Calculated properties

formula & method & remark & 0 K thermochemical limit for the reaction [eV] \\
\hline
FeI(CO)$_{3}$⁻ + CO⁺ ion-pair channel of gas-phase FeI(CO)$_{4}$ under electron impact & B2GP-PLYP-D3(BJ)//ωB97X-D3(BJ) & not checked against measurements; the double hybrid and the other functionals disagree; a ground state's spin is unsure; spin-contaminated & 13.32 \\
gas-phase dissociative ionization e⁻ + Ru(allyl)I(CO)2 → Ru(allyl)I(CO) + CO⁺ + 2 e⁻ & ωB97M-V//ωB97X-D3(BJ) & not checked against measurements & 15.46 \\
gas-phase dissociative ionization e⁻ + ReMe3 → ReMe2 + CH3⁺ + 2 e⁻ & r2SCAN-D4//ωB97X-D3(BJ) & not checked against measurements & 12.94 \\
gas-phase ion-pair formation e⁻ + GeMeI → GeI⁺ + CH3⁻ + e⁻ & PBE0-D3(BJ)//ωB97X-D3(BJ) & not checked against measurements & 9.89 \\